* TiRuO4 (titanium ruthenium oxide) in I41md, tetragonal, (110) slab, 6.9 Å thin film: PW91 electronic density of states near the Fermi level (within about 0.2 eV) 0.756 states/eV per atom
* BiSb3S6 in Cm, monoclinic: DFT (LDA) CBM effective mass 0.25 m₀
* Co4GeSi3 in R3, rhombohedral, As on the Ge site (As_Ge), 1/4 substitution: DFT-PBE lattice parameter a 6.330 angstrom, c-axis length 7.796 angstrom, mean distance between the dopant and its 13 nearest neighbours 2.590 angstrom, relative variation of the volume per atom 0.138 %
* Ga2AlN2P in Cm, monoclinic, Sn on the P site (Sn_P) (site 1 of 2), 1/6 substitution: DFT-PBE mean distance between the dopant and its 4 nearest neighbours 2.572 angstrom, relative variation of the volume per atom 9.582 %